Formula & Space group & Case & Functional & E_vac − E_VBM [eV] \\
\hline
ScSe2 & C2/m & (001) slab, 15.7 Å film & DFT-HSE06 & 5.63 \\
KLuO2 & R-3m & (11-20) slab, 6.7 Å film & r2SCAN+D3(BJ)-ATM & 3.80 \\